| Formula | System | Functional | Remark | Result | measured |
|---|---|---|---|---|---|
| CdS0.8125Se0.1875/Zn0.0625Mg0.9375Se on InP(001) | - | HSE06 + SOC | - | CBO (second layer relative to the first layer) 1.144 eV; VBO (first layer relative to the second layer) 0.350 eV; theoretical band gap of the first layer 1.905 eV; theoretical band gap of the second layer 3.398 eV | - |
| trigonal PtSe2 (0001) on a half-Heusler YPtSb (110) substrate | - | r2SCAN+rVV10 | this method failed a lab check: work of separation | work of separation 0.99 J/m² | - |
| Pd on GaP(001) | - | r2SCAN with HSE06 band edges | this method failed a lab check: a barrier's change between two contacts on one III–V crystal; this method failed a lab check: a barrier's change between two nitrides or other such compounds on Si or Ge | electron Schottky barrier 1.33 eV; hole Schottky barrier 0.91 eV | Pd on GaP: Schottky barrier for electrons 1.35 eV (300 K, 22-32 Å Pd interlayer under Au, average of three near-ideal diodes, photoemission and C-V) |
| CaSi2 on CdTe(001) | - | r2SCAN with HSE06 band edges | this method failed its lab check | electron Schottky barrier -0.04 eV; hole Schottky barrier 1.29 eV | - |
| Pm-3m Cu3Au(110) on Pm-3m MgAg(110) | - | r2SCAN+rVV10 | - | work of separation 2.60 J/m²; shortest interatomic distance across the interface 2.63 Å; contact potential difference (CPD) 0.50 eV | - |
| orthorhombic Zn2SnO4 (101) [spinel (111)] on a hexagonal K3Sb (10-10) substrate | - | r2SCAN+rVV10 | - | work of separation 1.32 J/m²; shortest interatomic distance across the interface 2.49 Å; interface dipole Δ 1.67 eV | - |
| P on the shared Ge/Si sublattice at the interface of Ti5Si3(0001) with Si0.5Ge0.5(111) | areal density 1.88 × 10¹⁴ cm⁻² | HSE06 | another sort of site lies lower; the contact is strongly strained; an idealized interface; the same calculation in r2SCAN failed its lab check | energy difference ΔE (Ge site in the bulk-like region of Si0.5Ge0.5 minus main interfacial site) 2.16 eV; site energy for Ge-site substitution in the third atomic plane of Si0.5Ge0.5 (referenced to the main interfacial site) 1.49 eV; dopant energy on the Si lattice site in the second Ti5Si3 atomic layer from the interface, relative to the primary interface site 0.00 eV; energy difference ΔE (Si site in the bulk-like region of Ti5Si3 minus main interfacial site) 0.78 eV | - |
| orthorhombic PbZrO3 (100) on a cubic BAs (110) substrate | - | r2SCAN+rVV10 | - | work of separation 0.67 J/m²; shortest interatomic distance across the interface 1.40 Å; interface dipole Δ -1.17 eV | - |